When Ag1 Cu1 In2 Te4 [No. 121] is calculated with N12, the lowest optical phonon at the zone centre (negative if imaginary) is 39.08 cm⁻¹.

When Ga1 Zn3 Zr2 [No. 25] is calculated with GGA-PBEsol, the longitudinal speed of sound in a polycrystal is 5.586 km/s, the transverse speed of sound in a polycrystal is 3.350 km/s and the elastic Debye temperature is 432.1 K.